B2GP-PLYP-D3(BJ)//ωB97X-D3(BJ) predicts that the ionizing electron–La(SH)3 collision producing La(SH)2 + SH⁺ + 2e in the gas phase (remark: not checked against measurements) has a thermochemical threshold E_th(0 K) of 14.29 eV.
r2SCAN meta-GGA predicts that the Cu_i defect in ordered Hf0.5Zr0.5O2 in P-1, #2 (alloy with ordered site occupancies) (remark: the spin is unsure; a lower state may be missing) has an unpaired electron number in the q = +3 state of 0.0, an unpaired electron number in the q = +2 state of 1, an unpaired electron number in the q = +1 state of 0.0, an unpaired electron number in the q = -1 state of 0.0 and a local magnetic moment on the Cu atom in charge state +2, within its PAW sphere of 0.56 Bohr magnetons.
LC-ωPBE-D3(BJ)/SMD//B3LYP-D4 gives the aqueous cleavage of the Si-O bond of Si(OH)-O at a corner of the prism Si6O9, on the edge between its two triangles, whose other corners bear H (a cluster model of SiO2) by acid hydrolysis with H3O⁺ (3 further explicit waters, etchant at 1 mol/L, associative path) (remark: this method missed its lab check; in ωB97M-V/SMD it lies below a neighboring minimum, so is no barrier from that side; probably too high, as the hydronium must stay beside the bond) a Gibbs energy ΔG at 25 °C of transition state 3 (silicon–oxygen bond cleavage accompanied by hydrogen transfer) referenced to infinitely separated reactants of 98.7 kJ/mol.
r2SCAN+rVV10//rev-vdW-DF2 predicts that the reaction Ir(acac)3* + H* → Ir(acac)2* + Hacac* on Si-terminated IrSi(011) (axes b < a < c) (Hacac: acetylacetone (enol), acac: acetylacetonate) (remark: this method puts whole depositions too far uphill) has an energy of reaction with all species adsorbed separately of -3.03 eV.
PBE0-D3(BJ)//ωB97X-D3(BJ) predicts that the dissociative attachment process e + LaCl3(C2H4) → Cl⁻ + LaCl2(C2H4) in the gas phase (remark: not checked against measurements) has a thermochemical threshold E_th(0 K) of 1.07 eV.
CCSD(T)//ωB97X-D3(BJ) gives the gas-phase dissociative ionization e⁻ + MoCl2(OMe) → MoCl2⁺ + OCH3 + 2 e⁻ (remark: not checked against measurements) a thermochemical threshold E_th(0 K) of 12.56 eV.
r2SCAN+rVV10 gives an isolated AlN(0001) slab of 2 cation planes built from the P6_3mc wurtzite phase (2×2 cell, with 3 × (OH⁻ added on the positive face and H⁺ added on the negative face) per 33 Å² cell, faces named by its polarization as cut) (remark: not checked against measurements; the film left that phase as it relaxed, and what it became depends on the search; the phase may yet survive in DFT) a ⟨d_bond⟩ in cation layer 1 from the P+ face of 1.935 Å and a ⟨d_bond⟩ in cation layer 2 from the P+ face of 1.864 Å.
transition-state theory on RPBE//r2SCAN+rVV10 predicts that the reaction O-H* + AlMe3 → O-AlMe2* + CH4 (first ligand exchange) on Si(100)-(2×1) fully terminated by H–Si–Si–OH dimers, all oriented the same way along the row (1.18 nm² supercell) (remark: r2SCAN+rVV10 missed its lab check on barriers) has a base-10 logarithm of the forward reaction rate (s⁻¹ per vacant site) for the gaseous reactant at 1 Torr and 400 °C of -1.1.
HSE06 on r2SCAN geometries predicts that a Zn atom (bonded to 4 O; 3.86 Å from the defect) at an O vacancy holding one H (charge -1; as H on metal; the missing O was bonded to 2 In and 2 Zn; nearest metals In at 1.5 Å, In at 2.1 Å, Zn at 2.5 Å, Zn at 2.6 Å and Ga at 3.9 Å) in amorphous InGaZnO4 of low density (5.24 g/cm³) (remark: such values missed their lab check; a learned potential made the glass; metals trap two of the electrons, and in HSE06 such forms are almost never as stable as charge +1) has a C_Q (e²qQ/h) of ⁶⁷Zn of -8.8 MHz.
rev-vdW-DF2 gives the reaction Cu(cod)* → Cu* + cod* on Cu(111) (cod: 1,5-cyclooctadiene) (remark: this method puts whole depositions too far uphill) an energy of reaction with all species adsorbed separately of 0.86 eV.
r2SCAN-D4//PBE0-D3(BJ) gives the gas-phase reaction TiCp2Me2 + H2O → TiCp2Me(OH) + CH4 (remark: not checked against measurements) a ΔH_rxn at 298 K of -150.1 kJ/mol.
a collision-limit estimate on PBE0-D3(BJ) gives the gas-phase reaction ZrCp2H2 → ZrCp2H + H (remark: not checked against measurements) an upper-limit estimate of log10(k_∞ / s⁻¹) at T = 200 °C of -13.2, an upper-limit estimate of log10(k_∞ / s⁻¹) at T = 300 °C of -7.8 and an upper-limit estimate of log10(k_∞ / s⁻¹) at T = 400 °C of -4.1.